crystal	system	method	remark	result
amorphous Al2O3 with 7.2 OH per nm²	reaction O-H* + MoOCl4 → O-MoOCl3* + HCl at a full inhibitor layer of butylphosphonic acid (bound by BuPO3H2 + OH* → PC4H10O3* + H2O; 5.4 per nm²), less one molecule per cell,, 1.11 nm² cell	rev-vdW-DF2//r²SCAN+rVV10	not checked against measurements; one patch of a glass that a learned potential made; the reference layer relaxed to a lower form; the slab has a lower form	overall reaction energy, separated reactants to separated products 0.42 eV
clean Pt(111)	reaction aniline → NHPh* + H* (by N-H scission), 1.07 nm² surface unit cell	r²SCAN+rVV10	not checked against measurements; its electronic state is in doubt	energy of the adsorbed products relative to the separated reactants -2.05 eV
surface reaction ZnF(ads) → Zn(ads) + F(ads) on Ru(0001)	-	optB88-vdW//rev-vdW-DF2	this method puts whole depositions too far uphill	reaction energy E<sub>rxn</sub>, non-interacting separate adsorbates 0.12 eV
clean Mo(110)	reaction [C2H5O]* + Mo(NtBu)2(NMe2)2 → NMe2* + [C2H5O]Mo(NtBu)2(NMe2) (Mo(NtBu)2(NMe2)2 = bis(tert-butylimido)bis(dimethylamido)molybdenum) at a full inhibitor layer of ethanol (bound by EtOH → C2H5O* + ½ H2; 5.9 per nm²), less one molecule per cell,, 1.54 nm² surface unit cell	r²SCAN+rVV10	not checked against measurements; the reference layer relaxed to a lower form	energy of the adsorbed products relative to the separated reactants 0.16 eV; overall reaction energy, separated reactants to separated products 1.00 eV
amorphous HfO2 with 6.7 OH per nm²	reaction [C4H9S]* + HfCp2Cl2 → Cl* + [C4H9S]Hf(C5H5)2Cl (HfCp2Cl2 = dichlorobis(cyclopentadienyl)hafnium) at a full inhibitor layer of butanethiol (bound by BuSH + OH* → C4H9S* + H2O; 3.3 per nm²), 1.19 nm² cell	rev-vdW-DF2//r²SCAN+rVV10	not checked against measurements; one patch of a glass that a learned potential made	energy of the adsorbed products relative to the separated reactants -0.05 eV
amorphous SiO<sub>2</sub> bearing 4.1 fluorine atoms per square nanometer	reaction RuO4 → RuO4 (which only trades O with the surface, and is left with no bond to it), 1.45 nm² surface unit cell	HSE06-D3(BJ)//r²SCAN+rVV10	not checked against measurements; a product has no bond to the surface, and might desorb; one patch of a glass that a learned potential made; other bonds change too; the slab has a lower form	energy of the adsorbed products relative to the separated reactants -0.37 eV
H-passivated Si(110) with a single H bonded to every outermost Si atom	reaction Si-H* + B2H6 → Si-B2H5* + H2, 1.25 nm² surface unit cell	ωB97M-V//r²SCAN+rVV10	not checked against measurements; the gaseous product is hardly bound there	energy of the adsorbed products relative to the separated reactants 1.22 eV
reaction Ni(tmeda)* → Ni* + tmeda* on Ni/Si-terminated NiSi(111)	tmeda: tetramethylethylenediamine	optB88-vdW//rev-vdW-DF2	this method puts whole depositions too far uphill	reaction energy E<sub>rxn</sub>, non-interacting separate adsorbates 0.45 eV
a-Si<sub>2</sub>N<sub>2</sub>O with NH<sub>2</sub>, OH and NH surface densities of 1.7, 3.4 and 3.4 nm⁻²	reaction N-H* + SiCl4 → N-SiCl3* + HCl, 1.18 nm² surface unit cell	ωB97M-V//r²SCAN+rVV10	not checked against measurements; its edge-sharing tetrahedra may be unusually reactive; one patch of a glass that a learned potential made; the adsorbed by-product has given its proton to another atom; the slab has a lower form	energy of the adsorbed products relative to the separated reactants -0.89 eV; energy of desorption of the volatile product 0.69 eV
clean W(110)	reaction Hf(NMe2)4 → Hf(NMe2)3* + NMe2* (Hf(NMe2)4 = tetrakis(dimethylamido)hafnium) at a full inhibitor layer of butanal (bound by butanal → C4H7O* + ½ H2; 4.0 per nm²), 1.48 nm² surface unit cell	rev-vdW-DF2//r²SCAN+rVV10	not checked against measurements; the inhibitors move aside, over an unknown barrier	energy of the adsorbed products relative to the separated reactants 0.79 eV
the reaction IrCl(CO)3* + Si* → Ir(CO)3* + SiCl* on Si-terminated IrSi(011) (axes b < a < c)	-	r²SCAN+rVV10//rev-vdW-DF2	this method puts whole depositions too far uphill	reaction energy E<sub>rxn</sub>, non-interacting separate adsorbates -0.80 eV
I loss from SiHI* to give SiH* and I* on Si-terminated C49-TiSi<sub>2</sub>(021) (a axis shortest, b axis longest)	-	optB88-vdW//rev-vdW-DF2	not checked against measurements	reaction energy E<sub>rxn</sub>, non-interacting separate adsorbates -0.67 eV
reaction Ti(C6H6)* → Ti* + C6H6* on Si-terminated TiSi(210) (axes b < c < a)	-	optB88-vdW//rev-vdW-DF2	this method puts whole depositions too far uphill	reaction energy E<sub>rxn</sub>, non-interacting separate adsorbates 1.61 eV
the reaction PF2* → PF* + F* on Rh(211)	-	rev-vdW-DF2	not checked against measurements	reaction energy E<sub>rxn</sub>, non-interacting separate adsorbates -0.81 eV
cyclo[CH(SiI<sub>2</sub>)CHCHCHCH]* → C5H5* + SiI<sub>2</sub>* on the Si-terminated (011) surface of MnP-type RhSi (b < a < c)	-	r²SCAN+rVV10//rev-vdW-DF2	not checked against measurements	reaction energy E<sub>rxn</sub>, non-interacting separate adsorbates 0.84 eV
amorphous TiO<sub>2</sub> with 4.1×10¹⁴ OH/cm²	reaction O-H* + Hf(MeCp)2Me2 → O-Hf(MeCp)Me2* + MeCpH (Hf(MeCp)2Me2 = dimethylbis(methylcyclopentadienyl)hafnium), 1.46 nm² surface unit cell	rev-vdW-DF2//r²SCAN+rVV10	not checked against measurements; one patch of a glass that a learned potential made	overall reaction energy, separated reactants to separated products -0.52 eV
clean amorphous InGaZnO<sub>4</sub> surface	reaction HfCl3* → HfCl2* + Cl* (further dissociation; following HfCl4 → HfCl3* + Cl*; the grafted Hf is bonded to three O of the surface), 1.16 nm² surface cell	r²SCAN+rVV10	not checked against measurements; one patch of a glass that a learned potential made	reaction energy (to the product, at the best site found) -0.26 eV
elementary step *CH<sub>3</sub>NCH<sub>2</sub> → *CH<sub>3</sub>NCH + *H on tetragonal-phase MoSi<sub>2</sub>(110) with mixed Mo/Si termination	-	optB88-vdW//rev-vdW-DF2	not checked against measurements	reaction energy E<sub>rxn</sub>, non-interacting separate adsorbates -0.08 eV
reaction Al(CH3)3* → Al(CH3)2* + CH3* on Al-terminated θ-CuAl2(001) precovered with 15.7 Al per nm²	1.46 nm² surface supercell	optB88-vdW//rev-vdW-DF2	this method puts whole depositions too far uphill; the surface itself rearranges; an adsorbed state may be short-lived	reaction energy E<sub>rxn</sub>, non-interacting separate adsorbates -0.34 eV
CH<sub>3</sub>NC(ads) → CH<sub>2</sub>NC(ads) + H(ads) on the Co(0001) surface	-	RPBE//rev-vdW-DF2	not checked against measurements	reaction energy E<sub>rxn</sub>, non-interacting separate adsorbates 0.60 eV
AlCl* -> Al* + Cl* on Al/Ni-terminated NiAl (110)	-	RPBE//rev-vdW-DF2	this method puts whole depositions too far uphill	reaction energy E<sub>rxn</sub>, non-interacting separate adsorbates 1.43 eV
COOH_ads → CO<sub>2</sub>_ads + H_ads on silicon-terminated TaSi<sub>2</sub>(10-12)	-	r²SCAN+rVV10//rev-vdW-DF2	not checked against measurements; the surface itself rearranges	reaction energy E<sub>rxn</sub>, non-interacting separate adsorbates -0.18 eV
AlCl<sub>2</sub>(ads) → AlCl(ads) + Cl(ads) on the Cu(111) surface	-	rev-vdW-DF2	this method puts whole depositions too far uphill	reaction energy E<sub>rxn</sub>, non-interacting separate adsorbates 0.19 eV
the reaction CH3CH* → CH3C* + H* on Al-terminated RuAl(100)	-	RPBE//rev-vdW-DF2	not checked against measurements	reaction energy E<sub>rxn</sub>, non-interacting separate adsorbates 0.88 eV